DFT results

| Compound | Space group | Theory | Density [g/cm³] | Mean distance to the nearest neighbour [Å] | Lattice constant a [Å] | Lattice constant c [Å] | Mean distance from the Pb site to its 4 nearest neighbours [Å] |
|---|---|---|---|---|---|---|---|
| CdPbSe2 | P3m1 | GGA-PBEsol | 6.053 | 2.703 | 4.322 | 8.099 | 2.942 |